DFT results

Compound  Space group  Case  Theory  Interatomic separation r(Y-C) for the 2 C atoms closest to Y [Å]  Force constant k of the Y–C stretch (2 nearest C atoms) [eV/Å²]  Distance from Y to each of its 3rd to 4th closest C neighbors [Å]  Y–C bond-stretching force constant k (3rd–4th closest C atoms) [eV/Å²]
3C-SiC  F-43m  Y on Si's site, charge +1, 2 unpaired electrons  DFT-r2SCAN  2.21  10.6  2.24  8.8